When Sr2PbSnF8 (strontium lead tin fluoride) (No. 99) is calculated with HSE06@PBE, the calculated smallest direct gap is 4.400 eV. When Br3Ge2I3Tl2 (No. 8) is calculated with GGA-PBEsol, the density is 5.235 g cm⁻³, the ⟨d_NN⟩ is 2.778 Å, the lattice parameter a is 8.173 Å, the unit-cell edge length b is 7.985 Å, the lattice parameter c is 11.46 Å and the conventional-cell β is 95.25 °.